{"compound": "SnSi₃C₂Ge₂", "space_group": "Pm, monoclinic", "system": "20 GPa", "method": "GFN1-xTB (tight binding)", "cell volume per atom [Å³/atom]": 14}
{"compound": "TaNaS₃", "space_group": "R3m, rhombohedral", "system": "2 GPa", "method": "PBEsol", "remark": "doubtful: the gap is so narrow that the bands may be crossed or inverted", "calculated band-gap energy [eV]": 0.1}
{"compound": "YTaAg2Cu8", "space_group": "R3m", "method": "SevenNet-l3i5 (machine-learned potential)", "lowest zone-center optical phonon frequency (negative if imaginary) [1/cm]": 52.11}
{"compound": "Rb₅Cs₃O₄", "space_group": "R3m, rhombohedral", "method": "RPBE", "lowest zone-center optical phonon frequency (negative if imaginary) [1/cm]": 41.59}